Sc<sub>6</sub>Pb<sub>5</sub> (space group Ibam), r2SCAN-optimized geometry with lattice parameters c < a < b by PBEsol -> ρ₀λ product along a (constant mean free path approximation) 41.4 ×10⁻¹⁶ Ω m², (ρ₀λ)_b, constant mean free path 41.5 ×10⁻¹⁶ Ω m², (ρ₀λ)_c, constant mean free path 40.6 ×10⁻¹⁶ Ω m², resistivity-mean free path product ρλ in the constant-λ approximation (from the orientationally averaged conductivity) 41.2 ×10⁻¹⁶ Ω m²